DFT results

- C3N3Ti4V2 in #156: WC (remark: doubtful: it includes the strain energy of another functional's geometry) ΔHf -1.29 eV/atom
- Ag3Te4V in #31, Ta_V, sublattice concentration 1/4: HSE06 (remark: doubtful: it includes the strain energy of another functional's geometry) substitutional energy -0.26 eV
- CrMo2 (0001) surface in #164, 10.6-Å-thick slab: r²SCAN mean nearest-neighbour (NN) spacing 2.484 Å, film thickness (nucleus to nucleus) 9.256 Å, minimum interatomic distance 2.409 Å
- monoclinic Pt3Si (110) surface, 4.5-Å-thick slab: HSE06 vacuum work function 5.39 eV